Dy1 Fe1 O3 (Pm-3m, cubic) / r²SCAN+U with the gap of HSE06, with independent particles / imaginary part of the film's refractive index at 248 nm 0.12 / film n at 248 nm 3.25
Co7 Fe1 (Im-3m, cubic) / r²SCAN, at 300 K with vibrations / equilibrium volume at 300 K (r2SCAN + phonons) 11.16 Å^3/atom
Li1 Nd2 S3 (Immm, orthorhombic), (103) facet / r2SCAN / surface energy 0.6 J m-2
Bi1 Nb1 Ti2 (P42/mmc, tetragonal), (001) facet / r2SCAN / work function φ 3.7 eV